We ran rev-vdW-DF2 on the surface reaction WCl6* → WCl5* + Cl* on silicon-terminated tetragonal WSi2(112) precovered with 4.8 CH3/nm² (1.24 nm² of surface per periodic cell) (remark: this method missed its lab check on clean surfaces' barriers; the barrier may be too high, as the path starts above the reactants' lowest state; the layer rearranges into a higher form than its reference, and a lower one may exist; it binds differently on the clean surface) and found that its ΔΔE_TS (covered − clean, each vs. gas phase) is 1.99 eV.